Calculations on the reaction Rh(hfac)* + O* → Rh(CF3C(O)CC(CF3)O)* + OH* on Rh(111) (hfac: hexafluoroacetylacetonate) with r2SCAN+rVV10//rev-vdW-DF2 (remark: this method puts whole depositions too far uphill; the slab's lower magnetic state isn't used) yield a ΔE_rxn (species adsorbed separately) of 0.10 eV. Calculations on the removal of one surface atom as SiCl4(g) on initially bare β-Si3N4(10-10), after replacing 4.5 N per nm² by 3 Cl each (1.32 nm² cell) with HSE06//r2SCAN+rVV10 (remark: not checked against measurements; a rebuilt layer, which a real surface needn't reach; an upper bound) yield an energy required for removal at the least strongly held site found, any ligands being taken from the surface of 4.32 eV. With r2SCAN-D4//ωB97X-D3(BJ), we obtain for the gas-phase dissociative electron attachment e⁻ + SiH3(OMe) → SiH2(OMe)⁻ + H (remark: not checked against measurements) a thermochemical threshold Eth(0 K) of 2.56 eV. Calculations on interstitial Nb in diamond cubic Si (Fd-3m) (charge 0, spin 1/2, about C3v symmetry, nucleus: Si with 4 Si at 2.31 to 2.35 Å, 4.84 Å from the atom with the most spin) with HSE06 (remark: sensitive to the k-mesh; the isotropic part lacks core polarization) yield an eigenvalue of A(²⁹Si) closest to zero of -48.3 MHz, a median-magnitude eigenvalue of A(²⁹Si) of -48.3 MHz and a largest-magnitude principal component of A(²⁹Si) of -62.5 MHz. Calculations on Cl_i diffusion in tetragonal rutile tin dioxide (path: the lowest for long-range travel along one line, charge +1) with r2SCAN (remark: a rival form or path lies close; not checked against measurements) yield a lowest eigenvalue of the saddle-point elastic dipole tensor relative to the orientation-averaged ground state (positive for lattice expansion) of -14.8 eV, an intermediate principal component of the activation elastic dipole, saddle point minus orientation-averaged ground state (positive if it expands the crystal) of -9.1 eV and a max. principal value of the migration dipole tensor, transition state minus orientational average of the ground state (> 0 for expansion) of 18.1 eV. With LAK + Boltzmann transport with a constant mean free path, we obtain for LiZnGe (P-6m2) (r2SCAN structure) (remark: the same calculation in r2SCAN missed its lab check; so anisotropic that a polycrystal's value can lie far from the mean) a nH(295 K) from the magnitude of the mean Hall coefficient of 0.717 ×10²² cm⁻³ and a μH(295 K) per nm of mean free path of 3.44 cm² V⁻¹ s⁻¹. With HSE06 on r2SCAN geometries, we obtain for a Zn atom (bonded to 5 O; 3.81 Å from the defect) at an O vacancy (charge +2; the missing O was bonded to 1 Ga and 2 Zn; nearest metals Zn at 2.0 Å, Zn at 2.0 Å, Ga at 2.6 Å, Ga at 2.9 Å and In at 3.7 Å) in InGaZnO4 with an amorphous structure (remark: such values missed their lab check; a learned potential made the glass; includes a lasting rearrangement of the glass) a ⁶⁷Zn quadrupole coupling constant (C_Q) of -26.3 MHz. With ωB97M-V//ωB97X-D3(BJ), we obtain for gaseous AlMe(NHMe)⁻ (anion of: methyl(methylamido)aluminium) a multiplicity of the most stable spin state of 1. With r2SCAN + Boltzmann transport with a constant mean free path, we obtain for Heusler ScCu2In (Fm-3m, no. 225) (r2SCAN-optimized geometry) (remark: not checked against measurements) a transverse orbital magnetoresistance ratio averaged over three axes for field times mean free path of 100 T nm of 1.0 %, a transverse orbital magnetoresistance ratio averaged over three axes for field times mean free path of 1000 T nm of 44 %, a longitudinal orbital MR (three-axis average, field × mean free path = 100 T nm) of 0.56 % and a longitudinal orbital MR (three-axis average, field × mean free path = 1000 T nm) of 9.4 %. With B3LYP-D4/C-PCM, we obtain for the Si–O bond-breaking reaction in acid hydrolysis of SiGe oxide with H3O⁺(aq), modeled by the SiF3-OGe(OH)3 cluster (3 additional explicit water molecules, 1 M etchant, associative mechanism) (remark: this method missed its lab check; probably too high, as the hydronium must stay beside the bond) a Gibbs free energy increase at 25 °C between the two points that define the ωB97M-V barrier of 50.5 kJ/mol. Calculations on the reaction TaCp(CO)4* → Ta(cyclo[CCHCHCHCH])(CO)4* + H* on Si-terminated TaSi2(10-12) with r2SCAN+rVV10//rev-vdW-DF2 (remark: this method puts whole depositions too far uphill; the surface itself rearranges) yield a ΔE_rxn (species adsorbed separately) of -0.63 eV. With rev-vdW-DF2//r2SCAN+rVV10, we obtain for the reaction [C5H7O2]* + Zr(NMe2)4 → NMe2* + [C5H7O2]Zr(NMe2)3* (Zr(NMe2)4 = tetrakis(dimethylamido)zirconium) at a full inhibitor layer of acetylacetone (enol) (bound by Hacac → C5H7O2* + ½ H2; 3.4 per nm²), less one molecule per cell, on bare TiN(100) slab (1.78 nm² supercell) (remark: not checked against measurements; other bonds change too) a ΔE_rxn (separated reactants → adsorbed products) of 0.11 eV. Calculations on rock salt AlN with Mg on 8.33% of the cation sites and O on 8.33% of the anion sites (stress-free, one quasi-random Al44Mg4N44O4 cell) with LDA (remark: the same calculation in r2SCAN+rVV10 missed its lab check) yield an energy difference from the wurtzite phase, E − E_wurtzite of 150.8 meV per formula unit. Calculations on the gas-phase silylation Ru(CH3)Cp(CO)2 + SiH4 → Ru(SiH3)Cp(CO)2 + CH4 with r2SCAN-D4//ωB97X-D3(BJ) (remark: not checked against measurements) yield a 298 K reaction enthalpy of -128.3 kJ/mol. Calculations on a surface Zr atom (bonded to 5 F and 3 O; 1.8 Å below the surface's top heavy atom; one of 3 alike) of fluorinated monoclinic ZrO2(-111) with a surface F density of 18.0 × 10¹⁴ cm⁻² with HSE06 ΔSCF on r2SCAN+rVV10 geometries (remark: its lab check passed, but had no case like this; the surface is metastable, as it has a lower form; its calibration, in a metal, may not carry over; less sure for a transition metal in a compound) yield a Zr 3d5/2 core ionization energy (vacuum-level reference, calibrated using one measured peak) of 190.04 eV. Calculations on trifluoroacetylacetone (enol) adsorbed on bare CoSi2(111), ending in a Si-Co-Si trilayer (adsorbed without dissociation, 0.91/nm²) with rev-vdW-DF2 (remark: distant slab atoms move, so it may depend on the cell's size) yield a shortest interfacial O-Si bond, adsorbate O to substrate Si of 1.74 angstrom.